Simulation summary

At the r²SCAN level, the (110) surface plane of TaTe4 (tantalum tetratelluride) [P4/mcc, No. 124] (film thickness 13.8 Å) shows a mean nearest-neighbor separation of 2.846 angstrom, a distance between the top and bottom atomic planes of the slab of 13.39 angstrom and a minimum distance between any two atoms of 2.748 angstrom.
At the PBEsol level, the (010) surface plane of CoFe2 [Fmmm, No. 69] (film thickness 4.0 Å) shows a DOS near EF (about ±0.2 eV) of 0.874 states/eV per atom, a spin polarization near EF of -52.06 % and a maximum local spin moment of 2.649 Bohr magnetons.
At the PBE level, neutral Cd on the Te site (site 2 of 2) in Cd2SeTe [R3m, No. 160] (32-atom host supercell) shows an average outward relaxation of the first-neighbor shell around the defect of 0.040 angstrom and a largest displacement magnitude among host-lattice atoms of 0.182 angstrom.
According to PBE, a (100)-cut slab of Si2TiZr (roughly 8 angstroms thick, using the ordered phase's crystallographic axes, outermost titanium atoms replaced by nickel) has a DOS near EF (about ±0.2 eV) of 0.548 states/eV per atom.
According to PBE, AsIn3NP [P3m1, No. 156] has a DOS near EF (about ±0.2 eV) of 0.127 states/eV per atom.
According to LDA, the (10-11) surface plane of Ga2La [P6/mmm, No. 191] (film thickness 5.7 Å) has a vacuum work function of 2.9 eV.
According to PBEsol, the (11-20) surface plane of CN3NbTi3 [R3m, No. 160] (film thickness 4.5 Å) has a theoretical band gap of 0.0 eV.
According to r2SCAN+D3(BJ), BiSSbTe2 [R3m, No. 160] (remark: doubtful: it includes the strain energy of another functional's geometry) has a formation energy from the elements of -0.2 eV atom⁻¹.